Calculated properties

[LDA (VWN)] MoGeSi (space group I4mm), (001)-plane biaxial strain: -2%: calculated VBM–CBM gap = 0.00 eV
[PBEsol] MnCoB4 (space group Pmm2), (001)-plane biaxial strain: +2.4%: calculated VBM–CBM gap = 0.00 eV
[LDA] Ni6InBi (space group Pmm2): calculated VBM–CBM gap = 0.00 eV
[PBEsol] PbGe9 (space group R3m): calculated VBM–CBM gap = 0.00 eV
[HSE06@PBE] GaIn2BN4 (space group Cm), at 4 gigapascals: calculated VBM–CBM gap = 1.38 eV
[PBE] inverse Heusler Mn2CoGe (space group F-43m) (remark: doubtful): calculated VBM–CBM gap = 0.00 eV
[HSE06@PBE] GaB3P4 (space group P-43m): calculated VBM–CBM gap = 1.12 eV
[GW (G0W0 from PBE)] Ga2AlAs3 (space group P3m1), -1.5% biaxial strain in the (0001) plane: calculated VBM–CBM gap = 1.57 eV
[PBE] MnCoNi6 (space group P4/mmm), [100], [001] shear strain component = +1.5%: calculated VBM–CBM gap = 0.00 eV
[PBEsol] Ge3Si5C5Sn3 (space group R3m): calculated VBM–CBM gap = 0.00 eV
[PBE] Sr2Au3Sb3O8 (space group R32), at the lattice parameters of Ba2Au3Sb3O8: calculated VBM–CBM gap = 0.00 eV
[GW (G0W0 from PBE)] zinc-blende GeC (space group F-43m), +3% biaxial strain in the (001) plane, other dimensions held: calculated VBM–CBM gap = 1.92 eV